Calculated properties

compound; space group; system; theory; calculated minimum direct energy gap [eV]
RbMgTlF4; I4mm; +2.4% biaxial strain in the (001) plane, other dimensions held; PBE0+SOC; 5.976